DFT results

We ran the Wannier-Mott model (on r2SCAN's masses and permittivity) on γ-Cd(OH)2 and found that its Wannier-Mott exciton binding energy is 0.420 eV and its Wannier-Mott exciton radius is 5.3 Å.
We ran the Wannier-Mott model (on r2SCAN's masses and permittivity) on Tl3In2F7 (space group P312) and found that its Wannier-Mott exciton binding energy is 0.407 eV and its Wannier-Mott exciton radius is 5.3 Å.
We ran the Wannier-Mott model (on r2SCAN's masses and permittivity) on Rb2Cu2GeS4 (space group C222) and found that its Wannier-Mott exciton binding energy is 0.118 eV and its Wannier-Mott exciton radius is 11.0 Å.
We ran the Wannier-Mott model (on r2SCAN's masses and permittivity) on Zn2NCl (space group I-42d) and found that its Wannier-Mott exciton binding energy is 0.113 eV and its Wannier-Mott exciton radius is 13.9 Å.
When K3As (space group P6_3/mmc) is calculated with the Wannier-Mott model (on r2SCAN's masses and permittivity), the Wannier-Mott exciton binding energy is 0.046 eV and the Wannier-Mott exciton radius is 25.1 Å.
When Ag2InRhF8 (space group P-1) is calculated with the Wannier-Mott model (on r2SCAN's masses and permittivity), the Wannier-Mott exciton binding energy is 0.621 eV and the Wannier-Mott exciton radius is 3.7 Å.
When H3SI (space group R3m) is calculated with the Wannier-Mott model (on r2SCAN's masses and permittivity), the Wannier-Mott exciton binding energy is 0.235 eV and the Wannier-Mott exciton radius is 7.2 Å.
We ran the Wannier-Mott model (on r2SCAN's masses and permittivity) on Ba3In2O6 (space group I4/mmm) and found that its Wannier-Mott exciton binding energy is 0.231 eV and its Wannier-Mott exciton radius is 7.3 Å.
When ilmenite-type MgGeO3 (space group R-3) is calculated with the Wannier-Mott model (on r2SCAN's masses and permittivity), the Wannier-Mott exciton binding energy is 0.344 eV and the Wannier-Mott exciton radius is 6.2 Å.